First-principles data

When a Zn atom (neighbours O at 1.90, 1.94 and 1.99 Å; H at 1.73 Å; nearest metal Ga at 2.63 Å; 1.73 Å from the defect) at an O vacancy with one H 2.8 Å away (charge -1; as H on metal; the missing O was bonded to 2 Ga and 1 Zn; the metals nearest to the vacant site are Ga at 1.5 Å, Ga at 1.5 Å, Zn at 2.6 Å, Ga at 3.5 Å and Zn at 3.5 Å) in amorphous Ga-Zn mixed oxide with a molar Ga-to-Zn ratio of 2:1 is calculated with DFT-r2SCAN (remark: such values missed their lab check; a learned potential made the glass; metals trap two of the electrons), the ⁶⁷Zn quadrupole coupling C_Q (eQV_zz/h) is -19.6 MHz and the electric field gradient asymmetry parameter is 0.74.
When an O atom (neighbours Ga at 1.82 Å (which has 4 O), Zn at 1.90 Å (4 O), In at 2.10 Å (6 O)) in amorphous In-Ga-Zn oxide (In:Ga:Zn = 1:1:2) (defect-free, quenched sample 7, 1 eV broadening, energy scale calibrated to ZnO's measured peak) is calculated with LAK with a full core hole on r2SCAN geometries (remark: such values missed their lab check; a learned potential made the glass), the photon energy at which the O K-edge absorption cross section first reaches 0.25 Mb is 531.98 eV, the spectral centroid Ec of the oxygen K-edge absorption in the range 528 to 548 eV is 538.50 eV, the X-ray absorption peak energy Ep (O K edge, 1st of 2 peaks) is 534.2 eV and the O K-edge absorption peak energy (2nd of 2 peaks) is 539.6 eV.
We ran BEEF-vdW on rev-vdW-DF2 geometries on an ordered monolayer of the carboxylic acid C12H25NO2 (R-COOH → RCOO* + ½ H2, R = 11-aminoundecyl) on bare Rh(111) (4.6 molecules per nm², 2 per cell) (remark: not checked against measurements) and found that its per-molecule reaction energy ΔEr (from the uncoated surface and gaseous reactant, ΔEr < 0 favorable) is -1.25 eV and its Φ_bare is 5.36 eV.
When a Mo atom (bonded to 6 C) of intact adsorbed Mo(CO)6 on bare (100) face of MgO (adsorbed at an areal density of 0.71/nm²) is calculated with r2SCAN on r2SCAN+rVV10 geometries (remark: a bond of the surface opens), the Bader effective charge of molybdenum in the ground state is 1.36 e, the Bader charge on Mo in the core-hole state, including the charge of the hole is 1.07 e and the core-hole-induced increase in the adsorbate's Bader electron count (overestimates CT) is 0.15.
We ran PBEsol on HSE06 geometries on the (Liᵢ–Au_Si) defect complex in diamond cubic Si [Fd3̄m, cubic] (charge +1, spin 3/2, about C3v symmetry, nucleus: Si with 4 Si at 2.34 to 2.35 Å, 6.08 Å from the atom with the most spin, mean of 3 alike) (remark: the ground state is unsure; the isotropic part lacks core polarization) and found that its isotropic hyperfine interaction with the ²⁹Si nucleus is -3.84 MHz and its ²⁹Si anisotropic HFCC A_aniso (A∥ = A_iso + 2A_aniso) is -1.36 MHz.
When an O atom (bonded to 1 In, 1 Ga and 2 Zn; 2.87 Å from the defect) at an O vacancy holding two H (charge +2; as one H on metal and a hydroxyl; the missing O was bonded to 1 In and 2 Ga; nearest metals Ga at 1.9 Å, In at 2.1 Å, Ga at 2.5 Å, In at 3.1 Å and Ga at 3.5 Å) in amorphous 2:3:1 indium-gallium-zinc oxide is calculated with DFT-r2SCAN (remark: such values missed their lab check; a learned potential made the glass), the ¹⁷O NMR quadrupolar coupling parameter C_Q is -1.68 MHz and the electric field gradient asymmetry parameter is 0.39.
We ran r2SCAN-D4/SMD//B3LYP-D4 on the aqueous cleavage of the Si-Si bond of Si(OH)3-SiH2BH3⁻ (a cluster model of boron-doped silicon) by water (3 further explicit waters, in pure water, associative path) (remark: this method missed its lab check; the change with temperature is unreliable) and found that its per-bond log10 TST rate (rate in s⁻¹) in water alone at T = 80 °C is -10.3 and its per-bond log10 TST rate (rate in s⁻¹) in water alone at T = 160 °C is -7.8.
When the breaking of the Si-O bond in a cluster model of SiO₂, Si(OH)₂F-OSiH₃, on reaction with HF₂⁻ in the aqueous phase (1 M etchant, 4 more waters treated explicitly, associative channel, distinct from the lowest-lying path found) is calculated with LC-ωPBE-D3(BJ)/SMD//B3LYP-D4 (remark: this method missed its lab check), the ΔG‡(25 °C, largest rise from reactants or any earlier minimum) is 44.5 kJ/mol.